- pristine W(110), reaction Hf(NMe2)4 → Hf(NMe2)3* + NMe2* (Hf(NMe2)4 = tetrakis(dimethylamido)hafnium) at a full inhibitor layer of bis(dimethylamino)dimethylsilane (bound by SiMe2(NMe2)2 → SiC4H12N* + C2H6N*; 1.3 per nm²), 1.48 nm² cell: rev-vdW-DF2//r²SCAN+rVV10 (remark: not checked against measurements; an unconfirmed saddle; the inhibitors move aside, over an unknown barrier) transition-state energy (relative to the separated reactants) 1.69 eV, activation barrier (from the adsorbed state) 2.33 eV, shift of the transition-state energy by the inhibitor (inhibited less uninhibited surface, each at its best site) 4.69 eV
- AlN(0001) with 0.75 ML NH2 + 0.25 ML NH3 on the surface Al atoms, reaction N-H* + MoCl5 → N-MoCl4* + HCl, 1.00 nm² cell: optB88-vdW//r²SCAN+rVV10 (remark: r2SCAN+rVV10 missed its lab check on barriers; a lower path may exist; a proton moves first, over the path's highest saddle; other bonds change too; the polar slab has an unscreened field) transition-state energy (relative to the separated reactants, after a proton's move) -0.65 eV
- bare Ru(0001), reaction HfCl4 → HfCl4* (between the inhibitors) at a full inhibitor layer of ethanol (bound by EtOH → C2H5O* + ½ H2; 5.7 per nm²), 1.57 nm² cell: rev-vdW-DF2//r²SCAN+rVV10 (remark: not checked against measurements; the inhibitors move aside, over an unknown barrier; the top may be a constrained point on the way into the layer) transition-state energy (relative to the separated reactants) -0.04 eV, activation barrier (from the adsorbed state) 0.11 eV
- model of the native oxide film on cobalt, wurtzite CoO(0001) with bridging OH at a surface density of 5.7 nm⁻², reaction O-H* + Hf(NMe2)4 → O-Hf(NMe2)3* + HNMe2 (Hf(NMe2)4 = tetrakis(dimethylamido)hafnium) at a full inhibitor layer of acetylacetone (enol) (bound by Hacac + OH* → C5H7O2* + H2O; 2.8 per nm²), 1.40 nm² cell: r²SCAN+rVV10 (remark: not checked against measurements; from a constrained structure, not a true saddle; the true top may be higher) transition-state energy (relative to the separated reactants) 0.80 eV, activation barrier (from the adsorbed state) 1.56 eV
- amorphous HfO2 surface bearing 6.7 OH groups per nm², reaction O-[C3H9Si]* + Hf(OtBu)4 → O-Hf(OtBu)3* + [C3H9Si]OtBu (Hf(OtBu)4 = tetrakis(tert-butoxo)hafnium) at a full inhibitor layer of (dimethylamino)trimethylsilane (bound by SiMe3(NMe2) + H* → SiC3H9* + C2H7N; 2.5 per nm²), less one molecule per cell,, 1.19 nm² cell: HSE06-D3(BJ)//r²SCAN+rVV10 (remark: not checked against measurements; an unconfirmed saddle; one patch of a glass that a learned potential made) transition-state energy (relative to the separated reactants) 0.64 eV
- OH- and NH-terminated β-Si3N4(0001) (6.0 OH/nm², 6.0 NH/nm²), reaction O-H* + Ru(tmm)(CO)3 → O-Ru(CO)3(tmm·H)* (Ru(tmm)(CO)3 = tricarbonyl(trimethylenemethane)ruthenium) at a full inhibitor layer of bis(dimethylamino)dimethylsilane (bound by SiMe2(NMe2)2 + H* → SiC4H12N* + C2H7N; 2.0 per nm²), 1.50 nm² cell: HSE06-D3(BJ)//r²SCAN+rVV10 (remark: not checked against measurements; a structure isn't fully relaxed; from a constrained structure, not a true saddle; the slab has a lower form) transition-state energy (relative to the separated reactants) 3.82 eV, activation barrier (from the adsorbed state) 4.28 eV, shift of the transition-state energy by the inhibitor (inhibited less uninhibited surface, each at its best site) 3.00 eV
- pristine Cu(111), reaction Hf(NMe2)4 → C8H23HfN4* + H* (by C-H scission; Hf(NMe2)4 = tetrakis(dimethylamido)hafnium) at a full inhibitor layer of (dimethylamino)dimethyl(octyl)silane (bound by SiMe2(nOct)(NMe2) → SiC12H28N* + ½ H2; 1.3 per nm²), less one molecule per cell,, 1.48 nm² cell: optB88-vdW//r²SCAN+rVV10 (remark: not checked against measurements) transition-state energy (relative to the separated reactants) -0.79 eV, activation barrier (from the adsorbed state) 0.83 eV, reaction energy (from the separated reactants to the adsorbed products) -0.85 eV
- amorphous Al2O3 surface bearing 7.2 OH groups per nm², reaction Mo(CO)6 → Mo(CO)5* + CO at a full inhibitor layer of ethanol (bound by EtOH + OH* → C2H5O* + H2O; 5.4 per nm²), less one molecule per cell,, 1.11 nm² cell: ωB97M-V//r²SCAN+rVV10 (remark: not checked against measurements; an unconfirmed saddle; one patch of a glass that a learned potential made; the slab has a lower form) transition-state energy (relative to the separated reactants) 2.47 eV, activation barrier (from the adsorbed state) 3.28 eV